Calculated properties

[harmonic transition-state theory on rev-vdW-DF2] decomposition of SiH3N(CH3)2* to N(CH3)2* + SiH3* on Cl-covered Ni/Si-terminated NiSi(111) at 6.9 Cl/nm², 1.16 nm² cell (remark: this method missed its lab check on clean surfaces' barriers; the layer rearranges into a higher form than its reference, and a lower one may exist; only an estimate, as no saddle converged; may be too fast, as any rise to the separated fragments isn't counted): log10 of the forward rate coefficient in s⁻¹ at 200 °C = -3.8, log10 of the forward rate coefficient in s⁻¹ at 300 °C = -1.2, log10 of the forward rate coefficient in s⁻¹ at 400 °C = 0.6, log₁₀ of the reaction probability per gas-surface collision at 300 °C, without blocking by the layer = -12.9
[harmonic transition-state theory on r2SCAN+rVV10//rev-vdW-DF2] the reaction Ru(C6H6)(chd)* + O* → Ru(cyclo[CCHCHCHCHCH])(chd)* + OH* on Ru(10-15) precovered with 5.9 O per nm², 1.69 nm² cell, chd: 1,3-cyclohexadiene (remark: the same calculation in rev-vdW-DF2 missed its lab check on clean surfaces' barriers; the layer rearranges into a higher form than its reference, and a lower one may exist; an adsorbate's ring lies on the surface, and has nearly left its metal; the search may have missed a lower arrangement of the layer; may be too fast, as any rise to the separated fragments isn't counted): log₁₀(k1/s⁻¹), forward step, per site with θ = 1 for each adsorbed reactant, T = 200 °C = 1.0, log₁₀(k1/s⁻¹), forward step, per site with θ = 1 for each adsorbed reactant, T = 300 °C = 3.2, log₁₀(k1/s⁻¹), forward step, per site with θ = 1 for each adsorbed reactant, T = 400 °C = 4.7
[harmonic transition-state theory on r2SCAN+rVV10//rev-vdW-DF2] the reaction cyclo[CH2CH2CH2CHCH]* → cyclo[CH2CH2CHCHCH]* + H* on Al/Cu-terminated η2-CuAl(001) (axes b < c < a) (remark: the same calculation in rev-vdW-DF2 missed its lab check on barriers): log10 of the forward rate coefficient in s⁻¹ at 200 °C = 2.7, log10 of the forward rate coefficient in s⁻¹ at 300 °C = 4.5, log10 of the forward rate coefficient in s⁻¹ at 400 °C = 5.8, log10 kb (s⁻¹ per site, unit coverages) at 300 °C = 7.1, log10 of the reaction probability per gas-surface collision at 300 °C = -2.3
[harmonic transition-state theory on RPBE//rev-vdW-DF2] dissociation of adsorbed CHCHCCCHCHCC into adsorbed CCHCCCHCHCC and H on Rh(100): log10 of the forward rate coefficient in s⁻¹ at 200 °C = 6.5, log10 of the forward rate coefficient in s⁻¹ at 300 °C = 7.7, log10 of the forward rate coefficient in s⁻¹ at 400 °C = 8.5, log10 kb (s⁻¹ per site, unit coverages) at 300 °C = 7.5
[harmonic transition-state theory on rev-vdW-DF2] reaction MoH2Cp2* → MoH2(Cp)* + (Cp)* on Mo(110) precovered with 4.6 NH per nm², 1.75 nm² cell (remark: this method missed its lab check on clean surfaces' barriers; an adsorbate's ring lies on the surface, and has nearly left its metal; may be too fast, as any rise to the separated fragments isn't counted): log10 of the forward rate coefficient in s⁻¹ at 200 °C = 8.8, log10 of the forward rate coefficient in s⁻¹ at 300 °C = 9.6, log10 of the forward rate coefficient in s⁻¹ at 400 °C = 10.1
[harmonic transition-state theory on r2SCAN+rVV10//rev-vdW-DF2] the reaction Ru(C2H5)F4* → RuF4* + C2H5* on Al/Ru-terminated RuAl(110) (remark: the same calculation in rev-vdW-DF2 missed its lab check on barriers; only an estimate, as no saddle converged; the slab's lower magnetic state isn't used): log10 of the forward rate coefficient in s⁻¹ at 200 °C = -1.0, log10 of the forward rate coefficient in s⁻¹ at 300 °C = 1.5, log10 of the forward rate coefficient in s⁻¹ at 400 °C = 3.2
[harmonic transition-state theory on RPBE//rev-vdW-DF2] reaction SiHCl3* → SiHCl2* + Cl* on Si-terminated MnP-type RhSi(011) (axes b < a < c) precovered with 7.6 Cl per nm², 1.58 nm² cell (remark: the layer rearranges into a higher form than its reference, and a lower one may exist; may be too fast, as any rise to the separated fragments isn't counted; the reactant is unbound in this method, so this means little): log10 of the forward rate coefficient in s⁻¹ at 200 °C = -24.3, log10 of the forward rate coefficient in s⁻¹ at 300 °C = -18.0, log10 of the forward rate coefficient in s⁻¹ at 400 °C = -13.6
[harmonic transition-state theory on r2SCAN+rVV10//rev-vdW-DF2] reaction Zr(MeCp)* → Zr* + (MeCp)* on Al-terminated D023-ZrAl3(110) (remark: the same calculation in rev-vdW-DF2 missed its lab check on barriers): log10 of the forward rate coefficient in s⁻¹ at 200 °C = -12.8, log10 of the forward rate coefficient in s⁻¹ at 300 °C = -8.5, log10 of the forward rate coefficient in s⁻¹ at 400 °C = -5.4, log10 kb (s⁻¹ per site, unit coverages) at 300 °C = 8.8
[harmonic transition-state theory on rev-vdW-DF2] the reaction CH2NH* → CH2N* + H* on Al/Cu-terminated θ-CuAl2(101) (remark: this method missed its lab check on barriers): log10 of the forward rate coefficient in s⁻¹ at 200 °C = 2.2, log10 of the forward rate coefficient in s⁻¹ at 300 °C = 4.1, log10 of the forward rate coefficient in s⁻¹ at 400 °C = 5.5, log10 kb (s⁻¹ per site, unit coverages) at 300 °C = 3.3, log10 of the reaction probability per gas-surface collision at 300 °C = -0.2
[harmonic transition-state theory on RPBE//rev-vdW-DF2] H2O* → OH* + H* on Ir(111) precovered with 2.9 PF3/nm², 1.03 nm² cell: log10 of the forward rate coefficient in s⁻¹ at 200 °C = 3.2, log10 of the forward rate coefficient in s⁻¹ at 300 °C = 4.8, log10 of the forward rate coefficient in s⁻¹ at 400 °C = 5.9, log10 kb (s⁻¹ per site, unit coverages) at 300 °C = 9.4
[harmonic transition-state theory on rev-vdW-DF2] reaction Sc(MeCp)3* → Sc(MeCp)2* + (MeCp)* on Al/Sc-terminated Al3Sc(111) precovered with 3.4 C2H5 per nm², 2.03 nm² cell (remark: this method missed its lab check on clean surfaces' barriers; the surface itself rearranges; the layer rearranges into a higher form than its reference, and a lower one may exist; the barrier may be too high, as the path starts above the reactants' lowest state; only an estimate, as no saddle converged; may be too fast, as any rise to the separated fragments isn't counted): log10 of the forward rate coefficient in s⁻¹ at 200 °C = -1.8, log10 of the forward rate coefficient in s⁻¹ at 300 °C = 0.6, log10 of the forward rate coefficient in s⁻¹ at 400 °C = 2.4
[harmonic transition-state theory on RPBE//rev-vdW-DF2] reaction TaH3Cp2* + H* → TaH2Cp2* + H2* on N-terminated ε-TaN(10-11) (remark: an adsorbate's ring lies on the surface, and has nearly left its metal; the barrier may be far too high, as the path may not begin at the reactant's lowest pose; no saddle, and the path may rise further; a reactant or product has no intact minimum): log₁₀(k1/s⁻¹), forward step, per site with θ = 1 for each adsorbed reactant, T = 200 °C = -10.7, log₁₀(k1/s⁻¹), forward step, per site with θ = 1 for each adsorbed reactant, T = 300 °C = -6.3, log₁₀(k1/s⁻¹), forward step, per site with θ = 1 for each adsorbed reactant, T = 400 °C = -3.1
[harmonic transition-state theory on optB88-vdW//rev-vdW-DF2] dissociation of adsorbed Ni(PF3) into adsorbed Ni and adsorbed PF3 on the Al-terminated NiAl(100) surface (remark: the same calculation in rev-vdW-DF2 missed its lab check on barriers; only an estimate, as no saddle converged): log10 of the forward rate coefficient in s⁻¹ at 200 °C = 1.3, log10 of the forward rate coefficient in s⁻¹ at 300 °C = 3.4, log10 of the forward rate coefficient in s⁻¹ at 400 °C = 4.8, log10 kb (s⁻¹ per site, unit coverages) at 300 °C = -2.9
[harmonic transition-state theory on optB88-vdW//rev-vdW-DF2] the reaction SiCl3I* → SiCl3* + I* on Mo/Si-terminated tetragonal MoSi2(110) (remark: the same calculation in rev-vdW-DF2 missed its lab check on barriers): log10 of the forward rate coefficient in s⁻¹ at 200 °C = 10.4, log10 of the forward rate coefficient in s⁻¹ at 300 °C = 10.7, log10 of the forward rate coefficient in s⁻¹ at 400 °C = 11.0, log10 kb (s⁻¹ per site, unit coverages) at 300 °C = 6.9, log10 of the reaction probability per gas-surface collision at 300 °C = 0.0
[harmonic transition-state theory on rev-vdW-DF2] elementary step CH2CHCH* + * → CH2CCH* + H* on Ni2Al3(10-11) with Al termination (remark: this method missed its lab check on barriers): log10 of the forward rate coefficient in s⁻¹ at 200 °C = 2.0, log10 of the forward rate coefficient in s⁻¹ at 300 °C = 3.9, log10 of the forward rate coefficient in s⁻¹ at 400 °C = 5.3, log10 kb (s⁻¹ per site, unit coverages) at 300 °C = 1.9
[harmonic transition-state theory on optB88-vdW//rev-vdW-DF2] the reaction Al(CH3)2Cl* → Al(CH3)2* + Cl* on Al-terminated Al3Ti(110) precovered with 15.0 F per nm², 1.4 nm² cell (remark: the same calculation in rev-vdW-DF2 missed its lab check on clean surfaces' barriers; the surface itself rearranges; the layer rearranges into a higher form than its reference, and a lower one may exist; the layer has a lower arrangement that the search missed; may include a further rebuilding of the surface; only an estimate, as no saddle converged; may be too fast, as any rise to the separated fragments isn't counted): log10 of the forward rate coefficient in s⁻¹ at 200 °C = 12.5, log10 of the forward rate coefficient in s⁻¹ at 300 °C = 12.5, log10 of the forward rate coefficient in s⁻¹ at 400 °C = 12.5
[harmonic transition-state theory on optB88-vdW//rev-vdW-DF2] reaction Co(EtCp)* + H* → Co* + EtCpH* on Co/Si-terminated CoSi2(110), EtCpH: 1-ethylcyclopentadiene (remark: the same calculation in rev-vdW-DF2 missed its lab check on barriers): log₁₀(k1/s⁻¹), forward step, per site with θ = 1 for each adsorbed reactant, T = 200 °C = 3.4, log₁₀(k1/s⁻¹), forward step, per site with θ = 1 for each adsorbed reactant, T = 300 °C = 5.1, log₁₀(k1/s⁻¹), forward step, per site with θ = 1 for each adsorbed reactant, T = 400 °C = 6.3, log10 kb (s⁻¹ per site, unit coverages) at 300 °C = 3.0
[harmonic transition-state theory on r2SCAN+rVV10//rev-vdW-DF2] elementary step SiH3Cl* → SiH2Cl* + H* on the Pt-precovered (17.7 per nm²) Si-terminated PtSi(011) surface, axes b < a < c, 1.58 nm² cell (remark: the same calculation in rev-vdW-DF2 missed its lab check on clean surfaces' barriers; an adsorbed state may be short-lived; it may split as it lands; the path may rise further; only an estimate, as no saddle converged; further bonds break past the saddle): log10 of the forward rate coefficient in s⁻¹ at 200 °C = 13.0, log10 of the forward rate coefficient in s⁻¹ at 300 °C = 12.9, log10 of the forward rate coefficient in s⁻¹ at 400 °C = 12.8